Calculated properties

## low-cristobalite SiO₂ (101) facet terminated by single silanols at 4.9/nm², C atom (in CF2; bonded to 2 F, and to O and Si of the surface) of reacted CF2 (turned into CHF2O (with OH from the slab, on Si)), coverage 0.61 per nm²
r2SCAN ΔSCF on r2SCAN+rVV10 geometries results
remark: not checked against measurements; other products may be lower
C 1s chemical shift referenced to the carbon atom bonded to 2 F in the free CF₂ molecule: -2.20 eV
C 1s CLS in the initial-state approximation, relative to C bonded to 2 F in an isolated CF₂ molecule: 0.12 eV
final-state contribution to the C 1s core-level shift relative to C bonded to 2 F in gas-phase CF₂: -2.32 eV

## clean (110) surface of molybdenum, C atom (bonded to H, N and C) of intact adsorbed pyridine, coverage 0.89 per nm²
r2SCAN ΔSCF on r2SCAN+rVV10 geometries results
remark: not checked against measurements
core-level C 1s binding-energy shift (relative to C bonded to H, N and C in gaseous pyridine, after adding the adsorbate-free surface's work function): -1.56 eV
initial-state part of the C 1s shift (relative to C bonded to H, N and C in gaseous pyridine, after adding the adsorbate-free surface's work function): 1.56 eV
final-state (screening) part of the C 1s shift (relative to C bonded to H, N and C in gaseous pyridine, after adding the adsorbate-free surface's work function): -3.12 eV

## HfO₂(1̄11) (monoclinic, hydroxylated, 2.3 terminal OH nm⁻² + 2.3 bridging OH nm⁻²), C atom (bonded to 2 H, N and C; one of 3 alike) of intact adsorbed NEt3, coverage 0.76 per nm²
r2SCAN ΔSCF on r2SCAN+rVV10 geometries results
remark: not checked against measurements
core-level C 1s binding-energy shift (relative to C bonded to 2 H, N and C in gaseous NEt3): -0.48 eV
initial-state part of the C 1s shift (relative to C bonded to 2 H, N and C in gaseous NEt3): 0.70 eV
final-state (screening) part of the C 1s shift (relative to C bonded to 2 H, N and C in gaseous NEt3): -1.18 eV

## bare Si(100), with buckled dimers (p(2×2)), C atom (in C2H6N; bonded to 3 H and N; 2.1 Å above the adsorbate-free surface's top heavy atom) of reacted Sn(NMe2)4 (split into C6H18N3Sn (on Si) and C2H6N (on Si)), coverage 0.85 per nm²
r2SCAN ΔSCF on r2SCAN+rVV10 geometries results
remark: not checked against measurements; other products may be lower
carbon 1s binding energy minus that of carbon bonded to 3 hydrogen atoms and one nitrogen atom in gaseous Sn(NMe2)4: 0.05 eV
initial-state term of the carbon 1s core-level shift (CLS), taking carbon bonded to 3 H and N in an isolated Sn[N(CH₃)₂]₄ molecule as zero: 1.59 eV
final-state (screening) part of the C 1s shift (relative to C bonded to 3 H and N in gaseous Sn(NMe2)4): -1.54 eV

## clean (0001) surface of ruthenium, C atom (bonded to 2 H, C and Ru; one of 2 alike) of intact adsorbed tricarbonyl(2,3-dimethylbutadiene)ruthenium, coverage 0.99 per nm²
r2SCAN ΔSCF on r2SCAN+rVV10 geometries results
remark: not checked against measurements; at best metastable, as a reacted form is lower; a charge-transfer final state, so the main line may lie higher
core-level C 1s binding-energy shift (relative to C bonded to 2 H, C and Ru in gaseous Ru(dmbd)(CO)3, after adding the adsorbate-free surface's work function): -1.10 eV
final-state (screening) part of the C 1s shift (relative to C bonded to 2 H, C and Ru in gaseous Ru(dmbd)(CO)3, after adding the adsorbate-free surface's work function): -1.97 eV

## pristine α-Al₂O₃(0001), C atom (in CH3Al; bonded to 3 H and Al) of reacted AlHMe2 (split into CH3Al (on O), H (on Al) and CH3 (on Al)), coverage 0.73 per nm²
HSE06 ΔSCF on r2SCAN+rVV10 geometries results
remark: not checked against measurements; other products may be lower
core-level C 1s binding-energy shift (relative to C bonded to 3 H and Al in gaseous AlHMe2): -1.56 eV

## bare NiAl (110) substrate, C atom (in C2H6Ga; bonded to 3 H and Ga; one of 2 alike) of reacted GaMe3 (split into C2H6Ga (on Ni) and CH3 (on Al and Ni)), coverage 1.08 per nm²
PBEsol ΔSCF on r2SCAN+rVV10 geometries results
remark: not checked against measurements; other products may be lower
C 1s CLS (ref.: C bonded to 3 H and Ga in GaMe3 gas, WF of adsorbate-free surface added): -1.47 eV

## SiO₂ on polar 4H-SiC surfaces, C atom (bonded to 4 Si at 1.86 to 1.90 Å; 3.1 Å from the defect's centre; 6.4 Å into the 4H-SiC from the interface at the Si face (0001) of 4H-SiC) at Si on C's site (charge 0; 6.4 Å into the 4H-SiC from the interface at the Si face (0001) of 4H-SiC) in a stack
PBEsol ΔSCF on HSE06 geometries results
remark: atoms' shifts narrowly missed their lab check; one small model of the interface
C 1s binding energy shift with respect to the average in the interior of defect-free 4H-SiC: -0.03 eV
initial-state contribution to the C 1s core-level shift relative to the mean line position inside defect-free 4H-SiC: 0.03 eV
final-state term of ΔBE(C 1s) vs. avg. BE inside defect-free 4H-SiC: -0.06 eV

## clean NiSi(010) (Pnma setting, b the shortest axis), C atom (in C8H13Pt; bonded to H, 2 C and Pt; one of 4 alike) of reacted Pt(MeCp)Me3 (split into C8H13Pt (on Si) and CH3 (on Si)), coverage 0.89 per nm²
RPBE ΔSCF on r2SCAN+rVV10 geometries results
remark: not checked against measurements; the thin slab distorts; the surface is metastable, as it has a lower form; other products may be lower; the hole is probably overscreened in this small cell; a charge-transfer final state, so the main line may lie higher
core-level C 1s binding-energy shift (relative to C bonded to H, 2 C and Pt in gaseous Pt(MeCp)Me3, 1.43, 1.43 and 2.33 Å from its heavy neighbours, after adding the adsorbate-free surface's work function): -0.70 eV

## β-Si₃N₄(0001) surface with 6.0 NH₂ and 6.0 NH groups per nm², C atom (in C13H17HfO; bonded to 3 H and O) of the adsorbed product of the step N-H* + Hf(MeCp)2Me(OMe) → N-Hf(MeCp)2(OMe)* + CH4, coverage 0.67 per nm²
HSE06 ΔSCF on r2SCAN+rVV10 geometries results
remark: not checked against measurements; the product may have lower forms
core-level C 1s binding-energy shift (relative to C bonded to 3 H and O in gaseous Hf(MeCp)2Me(OMe)): -0.87 eV

## clean (110) surface of tungsten, C atom (bonded to 3 H and C; one of 2 alike) of intact adsorbed iPrOH, coverage 0.88 per nm²
r2SCAN ΔSCF on r2SCAN+rVV10 geometries results
remark: not checked against measurements; the hole is probably overscreened in this small cell
core-level C 1s binding-energy shift (relative to C bonded to 3 H and C in gaseous iPrOH, after adding the adsorbate-free surface's work function): -0.44 eV
final-state (screening) part of the C 1s shift (relative to C bonded to 3 H and C in gaseous iPrOH, after adding the adsorbate-free surface's work function): -1.86 eV